DFT results

r2SCAN+SOC gives orthorhombic TaMo₃Ru₄Au₄ (Imm2, #44) (remark: doubtful: it includes the strain energy of another functional's geometry) an enthalpy of mixing ΔH_mix from the I4mm end members TaRuAu and MoRuAu of 6.071 meV per atom.